{"compound": "A15 Mo3Pt", "space_group": "Pm-3n", "system": "(310) surface", "method": "DFT-r2SCAN", "surface energy per unit area [J m⁻²]": 2.93}
{"compound": "cubic GeO6Sr2Ti", "space_group": "Fm-3m", "system": "(211) surface", "method": "DFT-r2SCAN", "surface energy per unit area [J m⁻²]": 1.20}